Simulation summary

| crystal | functional | reaction barrier measured from the adsorbed reactant [eV] |
|---|---|---|
| *CHNH₂ → *CHNH + *H over Mo(321) | RPBE//rev-vdW-DF2 | 1.00 |